DFT results

PW91 predicts that a sheet of HfTaS2Se2 has an electronic DOS in a window of about ±0.2 eV centered on the Fermi energy of 0.353 states/eV per atom.
WC gives CoNiPt2Si2 (R3m, no. 160) (at p = 20 GPa) an electronic DOS in a window of about ±0.2 eV centered on the Fermi energy of 0.293 states/eV per atom.